First-principles data

PBE0-D3(BJ) predicts that the gas-phase reaction SbMe2(OiPr) → SbMe2 + OiPr has a d(Sb-O) to the leaving ligand in the reactant of 1.979 angstrom, a total Mayer-Wiberg bond order to the leaving ligand of 0.73, a relaxed bond stiffness (inverse compliance) of the bond being cleaved of 293 N/m, an atoms-in-molecules (AIM) charge on the leaving ligand in the reactant of -0.64 e and a vertical bond dissociation energy, electronic energy only of 299 kJ mol⁻¹.